First-principles data

Crystal & Space group & System & Method & Remark & Result \\
\hline
clean Ag(111) & - & band of the antisymmetric C-H stretch of CH3 bonded to Si (6 modes per cell) at the reacting site after the step SiMe3(NMe2) → SiMe3* + NMe2*, 1.2 nm² cell & GGA-PBEsol & the product may have lower forms & average interatomic distance in the bonds that stretch 1.105 Å \\
ZnGaInO4 & P2/m & Os substituting for Ga (Os(Ga)), Ga and Zn ordered in rows, charge 0, spin 3/2, about Cs symmetry, nucleus: In with 6 O at 2.14 to 2.24 Å, 3.63 Å from the atom with the most spin, mean of 2 alike & HSE & rough, as it's sensitive to the k-mesh; the isotropic part lacks core polarization & smallest-magnitude principal value of the ¹¹⁵In hyperfine tensor 14.3 MHz; ¹¹⁵In A-tensor principal component (middle in magnitude) 14.4 MHz; principal ¹¹⁵In hyperfine coupling constant of largest magnitude 17.2 MHz \\